Calculated properties

PBEsol on r2SCAN geometries predicts that V-for-Ta substitution in amorphous Ir₄₅Ta₅₅ (avg. over sites) (remark: not checked against measurements; a learned potential made the glass; only 2 sites gave a value) has a substitutional formation energy referenced to bulk V and bulk Ta of -0.22 eV. binary-encounter-Bethe (BEB) theory on G0W0 levels//ωB97X-D3(BJ) predicts that gaseous PbS (name: lead monosulfide) (remark: not checked against measurements; too low, as an outer core shell is left out) has a Maxwellian electron-impact ionization rate coefficient at T_e = 2 eV of 8.7e-16 m³/s, a Maxwellian electron-impact ionization rate coefficient at T_e = 3 eV of 5.3e-15 m³/s, a Maxwellian electron-impact ionization rate coefficient at T_e = 5 eV of 2.5e-14 m³/s and a Maxwellian electron-impact ionization rate coefficient at T_e = 10 eV of 9.6e-14 m³/s. DFT-r2SCAN predicts that vacancy-mediated Ga diffusion on the W sublattice in tungsten (Im-3m) (path: the lowest for long-range travel) (remark: the same calculation in PBEsol missed its lab check) has a pressure derivative of the migration barrier, dE_m/dP of 0.3 Å³, a strain derivative of the migration barrier for biaxial strain in the (110) plane (tensile positive), minimum over orientations of -76 meV/%, a maximum ∂E_m/∂ε_biax over orientations, (110) plane, tensile strain positive of 43 meV/%, a (∂E_m/∂ε)_min over orientations, uniaxial stress along [100], tension positive of -17 meV/% and a max. dE_m/dε over orientations (uniaxial stress ∥ [100], tensile ε > 0) of 4 meV/%. DFT-r2SCAN predicts that a vacancy of Si next to interstitial F in 4H-SiC (P63mc) (4H polytype, charge -3, Cs symmetry) has a F-C bond distance at the defect site of 1.411 Å and a total magnetic moment (spin contribution) of 0 Bohr magnetons. BEEF-vdW on rescaled rev-vdW-DF2 geometries gives interstitially dissolved C in the subsurface region of TiSi(210) terminated by Si and Ti (axes b < c < a, 1.0 C atoms/nm², most stable site 2.15 to 4.3 Å deep) (remark: the same calculation in rev-vdW-DF2 missed its lab check on pure metals) an absorption energy (C referenced to gas-phase CH₄ − 2 H₂, negative = exothermic) of 2.47 eV and a ΔE vs. C(ads) of 0.13 eV. PBE0-D3(BJ) on r2SCAN+rVV10 geometries gives one Cl2 molecule in normal-density amorphous SiO₂ generated by bond switching (at one cell's bottleneck, in a ring of 8 Si and 8 O atoms, centred 2.41 Å from the nearest atom of the undisturbed glass, closest contact Cl to O 2.65 Å) (remark: not checked against measurements; the glass is a bond-switching model) an E_a for permeation (highest transition state on the easiest route through the glass vs. the free gas) of 1.66 eV and a percolation barrier for diffusion through the glass, measured from the deepest site of 1.84 eV. DFT-r2SCAN gives a K-on-Al substitution (K_Al) in titanium aluminum carbide Ti₂AlC (P6₃/mmc) (remark: not checked against measurements) a heat of solution of potassium (references: bulk K and bulk Al) of 4.39 eV. r2SCAN+rVV10 predicts that charge-compensated Al/Sc co-doped polar orthorhombic Hf₀.₅Zr₀.₅O₂ (Pca2_1) with Al on 3.12% and Sc on 3.12% of cation sites and vacancies on 1.56% of O sites (zero external stress, one special quasi-random Hf₁₅Zr₁₅AlScO₆₃ cell, domain-wall-free switching with interchange of the spacer and polar layers) has an average anion displacement during polarization switching, measured against the cations of 0.512 Å and a path-averaged dynamical charge of the anion of -1.95 e. HSE06-D3(BJ)//r2SCAN+rVV10 gives a neutral Sc atom on Ga's site in H-covered GaN(000-1) (H on three top atoms in four, 1.05 nm² cell) (remark: r2SCAN+rVV10 missed its lab check) a segregation energy from the sixth atomic layer to the second atomic layer, negative if favourable of 0.07 eV and a segregation energy from the sixth to the fourth atomic layer, negative if favourable of -0.10 eV. ωB97M-V//r2SCAN+rVV10 predicts that PH3 adsorbed on bare tetragonal SrTiO3(001), TiO2-ended (coverage 0.83 per nm², intact) (remark: not checked against measurements; the real surface's reconstruction is left out) has an E_ads (negative for stable adsorption) of -0.68 eV. PBEsol on HSE06 geometries predicts that C on N's site next to Si on N's site in beta-Si3N4 (P63/m) (charge -1, spin 1/2, on the N site with 3 Si at a mean 1.73 Å and the N site with 3 Si at a mean 1.73 Å, about C1 symmetry, nucleus: Si with 3 N at 1.73 to 1.76 Å and 1 Si at 2.11 Å, with the most spin) (remark: this charge is never the stable one; the isotropic part lacks core polarization) has a Fermi-contact hyperfine coupling a for silicon-29 of -117 MHz and an axial component b of the ²⁹Si hyperfine tensor (A∥ = a + 2b) of -10.3 MHz. DFT-r2SCAN gives a single C atom inserted into amorphous Ta₅₀C₂₅N₂₅ (in one cell, at the most stable site, with nearby atoms C 1.46, Ta 2.14, Ta 2.28, Ta 2.39, Ta 2.46, Ta 2.47, Ta 2.68 Å away) (remark: a learned potential made the glass) a q_Bader(C) of -1.29 e, a C partial volume (approx.) of 3.7 Å³ and a maximum atomic displacement in the host (occurring for C) of 0.19 Å. DFT-r2SCAN gives amorphous Hf₄₁Si₁₁N₄₈ with one added V atom (geometry-optimized from the largest cavities, site average) (remark: not checked against measurements; a learned potential made the glass) a solution energy relative to bulk V of 0.36 eV. r2SCAN+rVV10 predicts that the ligand transfer F* + TiCl4 → Cl* + TiFCl3, which hands Cl to a top Ga atom (originally bonded to 3 N and 3 F) on GaN (0001) slab carrying 0.75 F per top Ga (lateral cell area of 1.40 nm²) (remark: other bonds change too; the polar slab has an unscreened field; the saddle may be that of another motion) has an interatomic Cl-Ga distance in the activated complex (bond made by the reaction) of 2.37 Å, an interatomic Ti-F distance in the activated complex (bond made by the reaction) of 2.02 Å, an interatomic Ti-Cl distance in the activated complex (bond cleaved by the reaction) of 2.98 Å, a F-Ga interatomic distance at the saddle point, shorter of two bonds the reaction breaks of 1.88 Å, a F-Ga distance at the transition state, a bond that the reaction breaks, longer of two of 3.44 Å and a lower bound on the imaginary frequency of the transition state of 46 cm^-1. TASK on r2SCAN+rVV10 geometries predicts that 2H-WSe₂:Sb (P63/mmc, [Sb] = 6.7×10²⁰ cm⁻³, 2.08% of Se sites) (bulk layered material, ordered neutral dopants, lattice constants fixed at pristine r2SCAN+rVV10 values, SOC neglected) (remark: not checked against measurements; the sampled k-points may miss some valleys) has a depth of the Fermi level below the VBM (pristine host, same hole density, compensating jellium) of 0.300 eV. r2SCAN+rVV10 on rev-vdW-DF2 geometries predicts that an ordered monolayer of the alcohol C4H10O (R-OH → RO* + ½ H2, R = butyl) on pristine (111) facet of Al (4.15 molecules/nm², 2 per cell) (remark: not checked against measurements) has a bare-substrate work function of 4.15 eV. DFT-r2SCAN predicts that an O atom (bonded to 3 Ga and 1 Zn; to 3 Ga without the defect; 2.14 Å from the defect) at an O vacancy (charge +2; the missing O was bonded to 2 Ga and 1 Zn; nearest metals Ga at 1.9 Å, Ga at 2.2 Å, Zn at 2.5 Å, Ga at 3.4 Å and Ga at 3.5 Å) in amorphous Ga-Zn-O with Ga:Zn = 2:1 (remark: not checked against measurements; a learned potential made the glass; without the cell's charged background, about 0.2 eV higher per unit of positive charge; with the core hole its sign may differ) has an O 1s binding energy shift in the initial-state approximation, relative to the O mean in the pristine film of 0.26 eV and an initial-state ΔBE(O 1s) vs. the same atom without the defect of 0.08 eV. r2SCAN+rVV10 predicts that an unsupported 6-cation-layer (010) slab cleaved from ferroelectric o-Hf₀.₅Zr₀.₅O₂ (Pca21) (each surface takes up 2 O as peroxide per 27 Å² cell, polar direction c, Hf and Zr ordered in alternate layers) (remark: not checked against measurements) has an average Bader charge on the cations of cation plane 1, counting from the surface of higher vacuum energy of 2.59 e, an average Bader charge on the cations of cation plane 2, counting from the surface of higher vacuum energy of 2.67 e, an average Bader charge on the cations of cation plane 3, counting from the surface of higher vacuum energy of 2.67 e, an average Bader charge on the cations of cation plane 4, counting from the surface of higher vacuum energy of 2.67 e, an average Bader charge on the cations of cation plane 5, counting from the surface of higher vacuum energy of 2.67 e and an average Bader charge on the cations of cation plane 6, counting from the surface of higher vacuum energy of 2.66 e. r2SCAN+rVV10 predicts that hexagonal La₂O₃(0001) + 1.7 HF/nm² (adsorbed on the bare surface) (lateral cell area of 1.20 nm²) (remark: a rebuilt layer, which a real surface needn't reach) has a ⟨q_Bader⟩ before modification, surface O sites taking up 1 added H of -1.38 e, a mean Bader charge of surface O bonded to 1 added H, after modification of -1.30 e, an avg. O-La back bond length, surface before modification, intact bonds, surface O with 1 added H of 2.348 Å and an average backbond length to La after the modification for surface O bound to 1 of the added H (intact backbonds only) of 2.514 Å. DFT-PBEsol gives a 5-atom Zn cluster on bare distorted cubic TaN(100) (energetically preferred 3D or upright adsorption geometry) (remark: a soft, vacancy-free slab, unlike the real crystal) a closest Zn···Zn contact within the cluster of 2.48 Å, a nearest-neighbor distance to a surface Ta atom of 2.74 Å, a Σq_Bader over the cluster atoms of -0.31 e, a Hirshfeld-partitioned net spin moment on the supported cluster of 0.0 Bohr magnetons and an adhesion energy from a single-point free-cluster reference at the supported geometry (positive if bound) of 3.96 eV. rev-vdW-DF2//r2SCAN+rVV10 predicts that the reaction O-H* + Co(iPr-amd)2 → O-Co(iPr-amd)* + HiPr-amd (first ligand exchange; iPr-amd = N,N'-diisopropylacetamidinato) on hydroxylated α-Al₂O₃(0001) with 15.3 bridging OH/nm² (1.37 nm² slab cell) (remark: r2SCAN+rVV10 missed its lab check on barriers; the path ends above the lowest product, and the step's own rise may be far lower) has a maximum uphill energy along the full pathway through desorption, from any state to any later one of 1.10 eV. rev-vdW-DF2 predicts that NiCl₂* → NiCl* + Cl* on the Ni/Si-terminated NiSi(010) surface (lattice parameters b < a < c) (remark: this method missed its lab check; the saddle has no imaginary mode on a rigid slab; it probably has a faster way to split) has an activation energy from the adsorbed reactant of 0.02 eV and an apparent activation energy relative to the gas-phase reactant of -3.83 eV. r2SCAN+rVV10 predicts that the etch reaction YF3(s) + CO(g) → YF3(CO)(g) of YF₃ in its bulk form (Pnma) has an overall reaction energy per removed atom of 4.27 eV. ωB97M-V/C-PCM//B3LYP-D4 predicts that the aqueous cleavage of the Ge-H bond of Ge(GeH3)(SiH3)2-H (a cluster model of SiGe) by OH⁻ (3 further explicit waters, etchant at 1 mol/L, direct path with no adduct) (remark: this method missed its lab check; the change with temperature is unreliable; ωB97M-V's barriers for Ge and SiGe are far above those from measured etch rates) has a decadic logarithm of the Eyring–Polanyi rate per bond in s⁻¹ at 80 °C with etchant at 1 mol dm⁻³ of -9.6. rev-vdW-DF2 predicts that the band of the antisymmetric B-H stretch of BH2 bonded to Si (one mode per cell) at the reacting site after the step BH3(g) → BH2* + H* (at the two atoms of one dimer (bare Si and bare Si)) on 2×1 reconstruction of clean Si₀.₅Ge₀.₅(001) (lateral cell size 2.5 nm²) (remark: not checked against measurements; the product may have lower forms) has an IR intensity per cell with the field normal to the surface of 0.1 km/mol. PBEsol on rescaled r2SCAN geometries predicts that brittle cleavage along a (0001) sheet of As solutes occupying Ru lattice sites in ruthenium metal (P6₃/mmc) (3.95 As atoms/nm² (1 per 4 primitive surface cells), charge-neutral supercell, cleaved between atomic layers 2.13 Å apart) (remark: not checked against measurements; may be of another magnetic state) has a relaxed cleavage energy (sum over both faces) of 4.86 J/m^2. ωB97M-V//ωB97X-D3(BJ) gives Cu(Me-amd) + NH₂ → Cu(CH₃NC(CH₂)NCH₃) + NH₃ in the gas phase (Me-amd: N,N'-dimethylacetamidinate) (remark: this method missed its lab check on activation energies) an activation enthalpy at 298 K relative to the separated reactants on the doublet surface of -11.2 kJ mol⁻¹. DFT-r2SCAN gives a Ga atom (bonded to 5 O; 3.77 Å from the defect) at an O vacancy holding two H (charge +2; as one H on metal and a hydroxyl; the missing O was bonded to 3 Ga; nearest metals Ga at 1.8 Å, Ga at 1.8 Å, Ga at 2.3 Å, Ga at 2.9 Å and Ga at 3.3 Å) in amorphous Ga2O3 (remark: not checked against measurements; a learned potential made the glass; without the cell's charged background, about 0.2 eV higher per unit of positive charge; with the core hole its sign may differ) a Ga 1s binding energy shift in the initial-state approximation, relative to the Ga mean in the pristine film of -0.06 eV and an initial-state ΔBE(Ga 1s) vs. the same atom without the defect of 0.09 eV. r2SCAN molecular dynamics predicts that the recoil ejection of H3O from the surface of originally bare monoclinic HfO₂(-111) to which HBr has been added at 10.7 per nm² (E_recoil = 6.125 eV applied to H₃O as a whole along the outward surface normal, no covalent bond to the surface, O 1.57 Å below the topmost atom, 1.31 nm² surface cell, 0 K, one trajectory) has a z(6.71 fs) − z(0) for H₃O of 0.53 Å, a z(13.71 fs) − z(0) for H₃O of 1.05 Å, a z(20.67 fs) − z(0) for H₃O of 1.56 Å, a z(27.59 fs) − z(0) for H₃O of 2.04 Å, a z(34.38 fs) − z(0) for H₃O of 2.51 Å and a z(42.41 fs) − z(0) for H₃O of 3.03 Å. LAK ΔSCF on r2SCAN geometries predicts that a Zn atom (neighbours O at 1.86, 1.94, 1.97 and 2.06 Å; nearest metal In at 2.96 Å; 2.44 Å from the defect) at interstitial H (charge +1; as a hydroxyl; nearest metals Zn at 2.4 Å, Zn at 2.4 Å, Zn at 2.6 Å, Zn at 2.6 Å and In at 2.6 Å) in amorphous In-Zn-O with In:Zn = 1:3 (remark: not checked against measurements; a learned potential made the glass; without the cell's charged background, about 0.2 eV higher per unit of positive charge) has a ΔBE(Zn 2p) relative to the Zn mean in the defect-free film of 0.09 eV. optB88-vdW//rev-vdW-DF2 gives the decomposition of AlH(CH₃)₂* to AlH(CH₃)* + CH₃* on I-covered Al/Sc-terminated Al₃Sc(111) at 5.2 I/nm² (simulation cell of 1.16 nm² in the surface plane) (remark: this method puts whole depositions too far uphill; an adsorbed state may be short-lived) a ΔE of reaction with adsorbates at infinite separation of 0.01 eV. B3LYP-D4/C-PCM predicts that Si–N bond cleavage in the silicon oxynitride cluster model Si(OSiH₃)(NH₂)₂-NHSiH₃ by H₂PO₄⁻ in aqueous solution (3 additional explicit water molecules, 1 M etchant, associative mechanism) (remark: this method missed its lab check; ωB97M-V's Si-N barriers are far below those from measured etch rates) has a ΔG at 25 °C from the lower to the upper of the two points defining the ωB97M-V barrier of 27.7 kJ mol⁻¹.